Computed values

Within DFT (r2SCAN), c-ZrO2 is found to have a B0 of 257 GPa. When ZrO2 (cubic, Fm-3m) is measured, the bulk modulus is 239 GPa (film, nanostructure, nanocrystalline, 5-10 nm grains, stabilizer-free, derived from indentation, nanoindentation). C26H12Se8 (P-1) was studied in r2SCAN+D3(BJ), where its softest optical mode frequency at q = 0 (negative if unstable) equals 23.64 cm^-1.